First-principles data

With r2SCAN, we obtain for the substitutional-interstitial Ru-C pair (Ru on the Cu site) in cubic Cu in Fm-3m (supercell of 108 sites, pair distance 1.84 Å, 4 shared host neighbours, C with 5 neighbouring Cu) a shortest C-Cu distance of 1.92 Å.